NiCl2/SiH3N(CH3)2 thermal ALD of NiSi (NiCl2 dosed first) on Ni/Si-terminated NiSi(111), doses: 10 Pa for 2 s then 100 Pa for 10 s, with 5 s purges
functional: a mean-field microkinetic model on r²SCAN+rVV10//rev-vdW-DF2 (worse than guessing on published processes)
remark: this model missed its lab check; growth from the precursor alone may be false; some by-products' volatility is assumed; saturation is unsure, as dense layers rebuild the surface; no growth of NiSi, with solid C favoured; that may be false, as this functional puts deposition too far uphill
net Ni loading per cycle at T = 100 °C: 0.00 atoms/nm²
net Si loading per cycle at T = 100 °C: 0.00 atoms/nm²

thermal ALD of Ni2Si on Ni-terminated δ-Ni2Si(100) (axes b < a < c) from NiCp2, then SiH3N(CH3)2, doses: 10 Pa for 2 s then 100 Pa for 10 s, with 5 s purges
functional: a mean-field microkinetic model on RPBE//rev-vdW-DF2 (worse than guessing on published processes)
remark: this model missed its lab check; the model has no sink for the precursor's carbon, so any that stays limits growth; saturation is unsure, as dense layers rebuild the surface; no growth of Ni2Si; that may be false, as this functional puts deposition too far uphill
net Ni loading per cycle at T = 400 °C: 0.00 atoms/nm²
net Si loading per cycle at T = 400 °C: 0.00 atoms/nm²

thermal ALD of NiSi2 on Si-terminated NiSi2(111) from Ni(dmap)2, then SiH4, then H2, doses: 10 Pa for 2 s then 100 Pa for 10 s then 100 Pa for 10 s, with 5 s purges, dmap: 1-dimethylamino-2-propoxide
functional: a mean-field microkinetic model on optB88-vdW//rev-vdW-DF2 (worse than guessing on published processes)
remark: this model missed its lab check; growth from the precursor alone may be false; the model has no sink for the precursor's carbon, so any that stays limits growth; saturation is unsure, as dense layers rebuild the surface; no growth of NiSi2, with solid SiO2 favoured; that may be false, as this functional puts deposition too far uphill; not yet steady
net Ni loading per cycle at T = 200 °C: 0.00 atoms/nm²
net Si loading per cycle at T = 200 °C: 0.00 atoms/nm²
net Ni loading per cycle at T = 300 °C: 0.00 atoms/nm²
net Si loading per cycle at T = 300 °C: 0.00 atoms/nm²